Simulation summary

Calculations on Cu2ZnGeTe4 (I-4) (+1% biaxial strain in the (110) plane, other dimensions held) with DFT (PBEsol) yield a lowest optical phonon frequency at Γ (imaginary shown as negative) of 55.11 1/cm.

Calculations on Ti3Mo2Pt (P4/mmm) (at 6 GPa) with DFT (PBEsol) yield a lowest optical phonon frequency at Γ (imaginary shown as negative) of 71.47 1/cm.

With MACE-MPA-0 (machine-learned potential), we obtain for CsLiSe (P-6m2) a lowest optical phonon frequency at Γ (imaginary shown as negative) of 68.07 1/cm.

With PET-MAD-S 1.6 (machine-learned potential), we obtain for Ta3ZrC4 (P-6m2) a lowest optical phonon frequency at Γ (imaginary shown as negative) of 87.18 1/cm.

With PET-MAD-S 1.6+D3(BJ) (machine-learned potential), we obtain for AtBr3 (Cmc21) (remark: doubtful: it relaxed to a cell whose proportions differ from the given one's by over 8%) a lowest optical phonon frequency at Γ (imaginary shown as negative) of 21.76 1/cm.

With DFT (r2SCAN), we obtain for ordered Sr0.5Ca0.5ZrN2 (P4mm) a lowest optical phonon frequency at Γ (imaginary shown as negative) of -81.84 1/cm.

With hybrid DFT (HSE06), we obtain for YRu (P63/mmc) a lowest optical phonon frequency at Γ (imaginary shown as negative) of 78.56 1/cm.

With DFT (r2SCAN), we obtain for Ba4GeP (P4/mmm) (+1.8% shear strain between [110] and [001]) a lowest optical phonon frequency at Γ (imaginary shown as negative) of 33.18 1/cm.

With hybrid DFT (HSE06), we obtain for LuPd4In (F-43m) (on the lattice of LuCu4In) a lowest optical phonon frequency at Γ (imaginary shown as negative) of -69.75 1/cm.

With hybrid DFT (HSE06), we obtain for Zn2Ni3Si (R-3m) a lowest optical phonon frequency at Γ (imaginary shown as negative) of 55.11 1/cm.

With HSE12, we obtain for CoNi7 (Fm-3m) (remark: doubtful) a lowest optical phonon frequency at Γ (imaginary shown as negative) of 157.2 1/cm.

Calculations on YHCl2 (P63/mmc) (on the lattice of LaHCl2) with r2SCAN+D3(BJ) yield a lowest optical phonon frequency at Γ (imaginary shown as negative) of 17.97 1/cm.